Computed values

Within r2SCAN meta-GGA, a Zn atom (bonded to 4 O; 2.98 Å from the defect) at an O vacancy holding two H (charge +2; as one H on metal and a hydroxyl; the missing O was bonded to 1 In and 2 Ga; nearest metals Ga at 1.7 Å, In at 2.2 Å, Ga at 2.5 Å, Zn at 3.0 Å and Ga at 3.5 Å) in reduced-density amorphous InGaZnO₄ (ρ = 5.53 g cm⁻³) (remark: such values missed their lab check; a learned potential made the glass) is found to have a quadrupole coupling C_Q of ⁶⁷Zn of -14.5 MHz and a field-gradient asymmetry η of 0.44. Within HSE06-D3(BJ)//r²SCAN+rVV10, the reaction Cl* + SiH3Me → H* + SiH2MeCl (SiH3Me = methylsilane) on chlorine-passivated Si₀.₅Ge₀.₅(100)-(2×1) surface with a single Cl on every dimer atom (slab cell with a surface area of 1.22 nm²) (remark: not checked against measurements; one random arrangement of the alloy) is found to have a reaction energy (from the separated reactants to the adsorbed products) of -0.44 eV, a reaction energy (from the separated reactants to the separated products) of -0.30 eV and a desorption energy of the gaseous product of 0.14 eV. The reaction O-Hf(C5H5)(NMe2)2* + NH3 → O-Hf(C5H5)(NH2)(NMe2)* + HNMe2 (co-reactant's ligand exchange; following O-H* + HfCp(NMe2)3 → O-Hf(C5H5)(NMe2)2* + HNMe2; the grafted Hf is bonded to one O of the surface) on α-cristobalite SiO₂(101) with single silanols (one OH per surface Si) at 4.9 per nm² (lateral cell area of 1.63 nm²) was studied in ωB97M-V//r²SCAN+rVV10 (remark: not checked against measurements; other bonds change too), where its reaction energy (from the separated reactants to the separated products) equals 0.15 eV, its reaction energy (from the separated reactants to the adsorbed products, before desorption) equals -0.48 eV and its desorption energy of the gaseous product equals 0.62 eV. Within r²SCAN on r²SCAN+rVV10 geometries, a C atom (in C3H9Si; bonded to 3 H and Si; one of 3 alike) of reacted SiMe3(OMe) (split into C3H9Si (on O) and CH3O (on Mo)) on 0.5 ML O(3-fold hollow)/Mo(110)-(2×1) (surface coverage 0.89 nm⁻²) (remark: other products may be lower) is found to have a Bader charge of C (ground state) of -0.78 e, a Bader charge of C (with the core hole, counting its charge) of -1.42 e, an adsorbate's gain of Bader electrons with the core hole (which overstates the charge transfer) of 0.26 and a range of the initial-state C 1s shifts over the like atoms (highest less lowest) of 0.12 eV. A surface Ru atom (bonded to H and 9 Ru; level with the adsorbate-free surface's top heavy atom; one of 6 alike) beside reacted AsH3 (split into As (on Ru) and 3 × H (on Ru)) on clean Ru(0001) surface (surface coverage 0.99 nm⁻²) was studied in r²SCAN+rVV10 (remark: other products may be lower), where its bond length Ru-H equals 1.93 Å, its shortest bond length Ru-Ru equals 2.58 Å and its longest bond length Ru-Ru equals 2.72 Å. a Pbcn HfO₂ (110) slab in vacuum (4 cation layers) (indices for (a, b, c) = (4.9, 5.7, 5.2) Å, 2 H₂O(ads) per 39 Å² on each side) was studied in r²SCAN on r²SCAN+rVV10 geometries (remark: not checked against measurements; sensitive to the arrangement of H), where its magnitude of the difference between its faces' vacuum levels equals 0.01 eV. Within r²SCAN-D4/SMD//B3LYP-D4, the conversion of H₂SO₄ and Si(OH)₂(OSiH₃)₂ to Si(OH)₂(OSiH₃)(OS(O)₂(OH)) and SiH₃(OH) in aqueous medium (purely implicit solvation in pure water, undissociated molecules at 1 M) (remark: checked against only a few measurements) is found to have a Gibbs energy of reaction at 25 °C of 21.6 kJ/mol. Within r2SCAN meta-GGA, an O atom (bonded to 4 In; 2.33 Å from the defect) at an O vacancy holding two H (charge +2; as one H on metal and a hydroxyl; the missing O was bonded to 4 In; nearest metals In at 2.0 Å, In at 2.3 Å, In at 2.4 Å, In at 3.0 Å and In at 3.7 Å) in a-In₂O₃ (remark: not checked against measurements; a learned potential made the glass; without the cell's charged background, about 0.2 eV higher per unit of positive charge; with the core hole its sign may differ) is found to have an initial-state O 1s binding-energy shift (relative to its element's mean in the defect-free film) of -0.41 eV and an initial-state O 1s binding-energy shift (relative to the same atom without the defect) of 0.32 eV. polar orthorhombic (Pca21) HfO2 with Si on 9.38% of the cation sites (stress-free, one quasi-random Hf29Si3O64 cell) was studied in DFT-LDA, where its mean static permittivity (at fixed strain) equals 27.3, its static permittivity along the long axis a (at fixed strain) equals 19.2, its static permittivity along b (at fixed strain) equals 30.9 and its static permittivity along the polar axis c (at fixed strain) equals 31.9. the gas-phase dissociation GaMe(OSiH3)⁺ → GaMe + SiH3O⁺ (rearranged) was studied in ωB97M-V//ωB97X-D3(BJ) (remark: not checked against measurements), where its dissociation energy at 0 K equals 2.56 eV. Within harmonic transition-state theory on rev-vdW-DF2, the reaction cod* → cyclo[CCH2CH2CHCHCH2CH2CH]* + H* on Si-terminated IrSi(011) (axes b < a < c) (cod: 1,5-cyclooctadiene) (remark: this method missed its lab check on barriers) is found to have a log10 of the forward rate constant in s⁻¹ (200 °C) of 4.1, a log10 of the forward rate constant in s⁻¹ (300 °C) of 5.7, a log10 of the forward rate constant in s⁻¹ (400 °C) of 6.8, a log10 of the backward rate constant in s⁻¹ (300 °C, per site at unit coverages) of 8.3 and a log10 of the reaction probability per collision from the gas (300 °C) of 0.0. gaseous [Mg(SiMe3)2]2 was studied in PBE0-D3(BJ), where its dipole moment equals 0.62 D, its HOMO energy equals -5.58 eV, its calculated HOMO-LUMO gap equals 3.77 eV, its zero-point energy equals 1167.7 kJ/mol, its standard entropy at 298 K equals 916 J/(mol K) and its harmonic wavenumber of the strongest infrared band equals 852 cm-1. Rh(cyclo[CCH2CH2CHCHCH2CH2CH])(EtCp) adsorbed on Rh(211) was studied in RPBE//rev-vdW-DF2 (remark: the same calculation in rev-vdW-DF2 missed its lab check), where its formation energy (against Rh(s), CH4(g) and H2(g)) equals 16.93 eV. Within harmonic transition-state theory on r²SCAN+rVV10//rev-vdW-DF2, the step Al(C₂H₅)* + H* ⟶ C₂H₆* + Al* on the mixed Al/Co-terminated CoAl(110) slab (remark: the same calculation in rev-vdW-DF2 missed its lab check on barriers; the slab's lower magnetic state isn't used) is found to have a log10 of the forward rate constant in s⁻¹ (200 °C, per site at unit coverages) of -8.0, a log10 of the forward rate constant in s⁻¹ (300 °C, per site at unit coverages) of -4.4, a log10 of the forward rate constant in s⁻¹ (400 °C, per site at unit coverages) of -1.8 and a log10 of the backward rate constant in s⁻¹ (300 °C, per site at unit coverages) of 4.7. W in place of one Al atom in the top plane of the Al/Rh-terminated RhAl(110) surface was studied in RPBE on rescaled rev-vdW-DF2 geometries (remark: the same calculation in rev-vdW-DF2 missed its lab check on pure metals), where its substitution energy (W taken from solid W, Al returned to solid Al) equals 2.95 eV and its segregation energy (from the like site 4.3 Å deep, negative if this site is favored) equals -0.29 eV. Within LAK on r²SCAN geometries, an O atom (bonded to 2 In and 1 Zn; to 2 In and 2 Zn without the defect; 3.86 Å from the defect) at interstitial H (charge -1; as a hydroxyl; nearest metals Zn at 2.5 Å, Zn at 2.6 Å, Zn at 2.7 Å, In at 2.8 Å and Zn at 3.0 Å) in a-In-Zn-O (cation ratio In:Zn = 1:1) (remark: such values missed their lab check; a learned potential made the glass; it may ionize in a larger cell; metals trap two of the electrons, and in HSE06 such forms are almost never as stable as charge +1; includes a lasting rearrangement of the glass) is found to have a quadrupole coupling C_Q of ¹⁷O of 3.59 MHz. a twofold-coordinated N with a dangling bond (bonded to two Si) near the Si₃N₄/Si(111) interface (0.8 angstroms inside the Si₃N₄ (amorphous) from interface 1) was studied in TASK (remark: one site in one model; one charge is only metastable; a nearby site is lower; a lower state of another sort isn't counted; the same calculation in HSE06 missed its lab check), where its transition level above valence band of Si (+1/0) equals -1.86 eV. gaseous IrCp(C2Me2)⁺ (doublet, cation of: (2-butyne)(cyclopentadienyl)iridium) was studied in ωB97X-D3(BJ), where its Hirshfeld charge on the Ir atom equals 0.28 e, its Hirshfeld charge on the cyclopentadienyl ligand equals 0.43 e, its Hirshfeld charge on the 2-butyne ligand equals 0.29 e, its Hirshfeld spin population on the Ir atom equals 0.61, its Hirshfeld spin population on the cyclopentadienyl ligand equals 0.24 and its Hirshfeld spin population on the 2-butyne ligand equals 0.15. Within r²SCAN molecular dynamics, one impact of a neutral 4 eV Xe atom on clean Pt(111) surface (impact at 45° to the surface normal on a slab at 0 K, incoming line at perpendicular distances of 0.92 and 1.05 Å from two uppermost Pt atoms, depth positive below the highest host atom and negative above) (remark: one trajectory, not a mean) is found to have a kinetic energy of the slab (at 154.1 fs) of 0.55 eV, a kinetic energy of the slab (at 178.1 fs) of 1.13 eV, a kinetic energy of the slab (at 214.1 fs) of 0.63 eV, a kinetic energy of the slab (at 250.1 fs) of 0.64 eV, a kinetic energy of the slab (at 322.1 fs) of 0.88 eV and a kinetic energy of the slab (at 358.1 fs) of 0.96 eV. gaseous SiF3(hfac) (name: trifluoro(hexafluoroacetylacetonato)silane) was studied in ωB97M-V//ωB97X-D3(BJ), where its change in the cation's energy on relaxing from the neutral's geometry (the cation is rearranged) equals -0.60 eV and its change in the anion's energy on relaxing from the neutral's geometry equals -1.16 eV. the gas-phase dissociation GeH2Et → GeHEt + H was studied in PBE0-D3(BJ)//ωB97X-D3(BJ) (remark: not checked against measurements), where its bond dissociation energy at 0 K equals 2.39 eV. Within r²SCAN+rVV10, polar orthorhombic (Pca21) Hf0.5Zr0.5O2 with Y on 12.5% of the cation sites, Ce on 6.25% of the cation sites and compensating vacancies on 3.12% of the O sites (stress-free, one quasi-random Hf13Zr13Y4Ce2O62 cell) (remark: the polar phase is strongly distorted; a more distorted form of the stress-free polar phase is lower) is found to have a density of 7.719 g/cm³ and an effective polar phonon frequency of 264 cm-1. B on Si's site next to In on Si's site in diamond cubic Si [Fd-3m] (net spin 1 μB at charge -1 and 0 μB at charge -2) was studied in HSE06 + one-dimensional multiphonon theory (remark: the pair isn't bound at some charges; other routes probably dominate; such values missed their lab check badly, and real capture can be far faster), where its direct multiphonon capture cross-section at 300 K (electron capture at charge -1) equals 2.9e-19 cm², its direct multiphonon capture cross-section at 150 K (electron capture at charge -1) equals 1.2e-20 cm², its direct multiphonon capture cross-section at 450 K (electron capture at charge -1) equals 1.4e-18 cm², its direct multiphonon capture coefficient at 300 K (electron capture at charge -1) equals 6.1e-12 cm³/s and its activation energy of the capture cross-section near 300 K (electron capture at charge -1) equals 0.11 eV. aqueous [NiCl3(H2O)3] (octahedral, doublet) was studied in ωB97M-V/SMD//B3LYP-D4 with no outer waters (remark: spin-contaminated), where its HOMO energy equals -9.781 eV, its LUMO energy (may be a diffuse state) equals -3.431 eV, its continuum solvation energy equals -102.9 kJ/mol and its dipole moment equals 8.54 D. Within r2SCAN meta-GGA, the complex formed by a N dopant on a C site and the F interstitial (N_{C}–Fᵢ) in 4H-CSi (energetically preferred configuration in each charge state) (remark: the pair may not be bound; not checked against measurements) is found to have a relaxation volume (charge +2, Fermi level at the valence band top) of 7.4 Å³, a relaxation volume (charge +2, Fermi level at the conduction band bottom) of 8.1 Å³, a slope of the formation energy with tensile biaxial strain in the (001) plane (charge +2, Fermi level at the valence band top) of -91 meV/%, a slope of the formation energy with tensile strain under uniaxial stress along [100] (charge +2, Fermi level at the valence band top, minimum over orientations) of -38 meV/% and a slope of the formation energy with tensile strain under uniaxial stress along [100] (charge +2, Fermi level at the valence band top, maximum over orientations) of -33 meV/%. Within r²SCAN ΔSCF on r²SCAN+rVV10 geometries, an O atom (bonded to S, and to Al and Ni of the surface) of intact adsorbed SO2 on clean NiAl(110) (surface coverage 1.08 nm⁻²) (remark: not checked against measurements) is found to have a core-level O 1s binding-energy shift (relative to O bonded to S in gaseous SO2, after adding the adsorbate-free surface's work function) of -4.13 eV, an initial-state part of the O 1s shift (relative to O bonded to S in gaseous SO2, after adding the adsorbate-free surface's work function) of -0.36 eV and a final-state (screening) part of the O 1s shift (relative to O bonded to S in gaseous SO2, after adding the adsorbate-free surface's work function) of -3.77 eV. Within harmonic transition-state theory on r²SCAN+rVV10//rev-vdW-DF2, the reaction cyclo[CH2CH2CH2CHCH]* → cyclo[CH2CH2CHCHCH]* + H* on N-terminated ε-TaN(10-11) (remark: the same calculation in rev-vdW-DF2 missed its lab check on barriers) is found to have a log10 of the forward rate constant in s⁻¹ (200 °C) of 6.5, a log10 of the forward rate constant in s⁻¹ (300 °C) of 7.6, a log10 of the forward rate constant in s⁻¹ (400 °C) of 8.5, a log10 of the backward rate constant in s⁻¹ (300 °C, per site at unit coverages) of 1.5 and a log10 of the reaction probability per collision from the gas (300 °C) of 0.0. Within transition-state theory on rev-vdW-DF2//r²SCAN+rVV10, MoF6 adsorbed on a full inhibitor layer of butanethiol (bound by BuSH → C4H9S* + ½ H2; 5.6 per nm²) on clean TiN(100) (slab cell with a surface area of 1.78 nm²) (remark: not checked against measurements; its electronic state is in doubt; the adsorbed precursor is ionized, so this holds only at about one per cell; the reference layer relaxed to a lower form; with estimated vibrations) is found to have a Arrhenius activation energy of molecular desorption (400 °C) of 0.60 eV, a log10 of the rate constant of molecular desorption in s⁻¹ (250 °C) of 9.5, a log10 of the rate constant of molecular desorption in s⁻¹ (400 °C) of 10.9 and a log10 of the rate constant of molecular desorption in s⁻¹ (550 °C) of 11.6. heavily silicon-doped InAs (F-43m, 1.1×10²¹ dopant atoms/cm³ on 6.25% of the indium sites) (periodic dopant array, charge state q = 0, cell fixed to the undoped r2SCAN+rVV10 lattice, no SOC) was studied in TASK on r²SCAN geometries (remark: the same calculation in HSE06 missed its lab check; the sampled k-points may miss some valleys), where its Fermi level above the valence band edge equals 1.901 eV, its rise of the absorption edge equals 1.385 eV, its optical effective mass of the electrons equals 0.281 m_e and its unscreened plasma energy equals 2.34 eV. A freestanding 1.86-nm-thick (100)-oriented thin film of Au [Fm3̄m, #225] (9-atomic-layer film with current flowing along [011] at 300 K) was studied in r2SCAN meta-GGA (remark: not checked against measurements), where its ballistic conductance per width equals 20.6 G₀/nm, its ballistic conductance per cross-sectional area equals 0.859 ×10¹⁵ S/m², its ratio to the bulk's ballistic conductance per area equals 0.952 and its ratio to the bulk's conductivity (at the same constant relaxation time) equals 0.893. the Ruddlesden-Popper phase Ca₃Zr₂O₇ ((001) film at -2% biaxial strain, space group Cmc21) was studied in HSE06 on r²SCAN+rVV10 geometries (remark: not checked against measurements), where its calculated band gap equals 5.78 eV. SiMe3(OH) adsorbed on hydroxylated anatase TiO2(001), with 4.7 terminal OH per nm² (molecular adsorbate, areal density 0.78 nm⁻²) was studied in rev-vdW-DF2//r²SCAN+rVV10 (remark: not checked against measurements; the real surface's reconstruction is left out), where its adsorption energy (negative if bound) equals -0.90 eV.